{"formula": "thermal ALD of Ir on Ir(111) from IrCl3, then (CH3)2NNH2", "case": "doses: 10 Pa for 2 s then 100 Pa for 10 s, with 5 s purges", "xc": "a mean-field microkinetic model on optB88-vdW//rev-vdW-DF2 (worse than guessing on published processes)", "remark": "this model missed its lab check; no growth of Ir; that may be false, as this functional puts deposition too far uphill", "net Ir GPC at 100 °C [atoms/nm²]": 0.00}